First-principles data

Compound & Symmetry & Theory & Result \\
\hline
Bi2NiCoO6 & P21/c & r2SCAN+U & bismuth 6s occupation number per atom 1.7; Bi 6s-band center vs. E_F (occupied states) -8.67 eV; bismuth 6p occupation number per atom 1.2; Bi 6p-band center vs. E_F (occupied states) -4.50 eV; nickel 3d occupation number per atom 8.2; Ni 3d-band center vs. E_F (occupied states) -3.42 eV \\
orthorhombic LaNi5Sn2 & Immm & r2SCAN & intensity reflection coefficient at 450 nm 45 %; intensity reflection coefficient at 550 nm 49 %; intensity reflection coefficient at 633 nm 55 %; intensity reflection coefficient at 650 nm 57 % \\
orthorhombic Rb2MoO4 & Pnma & HSE06 & computed min. direct gap 6.15 eV; computed E_gap with SO coupling 6.15 eV \\
rhombohedral Y8SiTe4Se3 & R-3m & r2SCAN+rVV10 & yttrium 4d occupation number per atom 2.2; silicon 3p occupation number per atom 3.2; Si 3p-band center vs. E_F (occupied states) -2.32 eV; tellurium 5s occupation number per atom 1.6; Te 5s-band center vs. E_F (occupied states) -12.58 eV; tellurium 5p occupation number per atom 4.6 \\
Na2Rh2GeS6 & C2/m & HSE06 & computed min. direct gap 2.77 eV; computed E_gap with SO coupling 2.62 eV \\
hexagonal Sc3Ag2Zn3 & P-62m & r2SCAN & shortest Zn–Zn distance 2.69 Å; shortest Ag–Zn bond length 2.75 Å; shortest Sc–Ag bond length 2.82 Å \\
orthorhombic SrCmVO4 & Aem2 & r2SCAN+U & mean net atomic charge of Sr from Bader analysis 1.58 e; mean net atomic charge of curium from Bader analysis 2.05 e; mean net atomic charge of V from Bader analysis 1.92 e; mean net atomic charge of O from Bader analysis -1.38 e \\
orthorhombic La2Mg4CoCu & Amm2 & r2SCAN & mean Bader basin volume V_Bader of La 27.6 Å3; mean Bader basin volume V_Bader of Mg 13.1 Å3; mean Bader basin volume V_Bader of Co 39.1 Å3; mean Bader basin volume V_Bader of Cu 37.2 Å3 \\